Q: What does r2SCAN give for the (10-11) facet of Li$_2$Zn$_2$Mo$_2$O$_9$ (lithium zinc molybdenum oxide) (P-3c1) (remark: perhaps lowered by a distortion)?
A: The surface energy γ is 0.6 J m-2.

Task: estimate the r2SCAN result for the (010) facet of Ca$_4$GaSe$_3$ (calcium gallium selenide) (Cmcm).
Answer: surface energy γ 0.4 J m-2